CH3CHCH* on Ni/Si-terminated NiSi(111) by rev-vdW-DF2 -> shortest bond from adsorbate C to surface Si 1.93 Å, C-H bond length within the adsorbate 1.10 Å, longest C-C bond length within the adsorbate 1.55 Å
CF adsorbed on bare TiSi2(001), Strukturbericht type C54, molecular adsorption, coverage 0.64 nm⁻² by rev-vdW-DF2 (remark: may include a relaxation of the slab itself; the thin slab distorts; the surface is metastable, as it has a lower form; at best metastable, as a reacted form is lower in r2SCAN+rVV10) -> shortest bond from adsorbate C to surface Si 1.86 Å
CH3CH2CH2CH2* on Co/Si-terminated CoSi2(110) by rev-vdW-DF2 -> shortest bond from adsorbate C to surface Si 1.94 Å, longest C-C bond length within the adsorbate 1.53 Å
c-CH2CH2CHCHCH adsorbed on the Si-terminated h-MoSi2(10-11) surface by rev-vdW-DF2 -> shortest bond from adsorbate C to surface Si 1.92 Å, longest C-C bond length within the adsorbate 1.57 Å